Task: estimate the one-shot HSE06 on r2SCAN+rVV10 orbitals and geometries result for an m-HfO2 (-101) slab in vacuum (P21/c, 8 cation layers) (uncapped, biaxial strain: -3%) (remark: not checked against measurements; the k-mesh can miss a band edge).
Answer: two-surface average ionization energy (IE) 7.40 eV, electron affinity averaged over both surfaces 1.80 eV and calculated energy gap (counting any surface states) 5.60 eV

Task: estimate the r2SCAN+rVV10 result for a free-standing (111) film of 4 cation layers cut from non-polar orthorhombic (Pbcn) ZrO2 (indexed on a 5.0 × 5.6 × 5.2 Å cell, bare) (remark: not checked against measurements; the Pbcn crystal isn't quite a minimum; it may have no barrier to the lower form; only metastable; the k-mesh can miss a band edge).
Answer: two-surface average ionization energy (IE) 7.05 eV, electron affinity averaged over both surfaces 2.62 eV and calculated energy gap (counting any surface states) 4.44 eV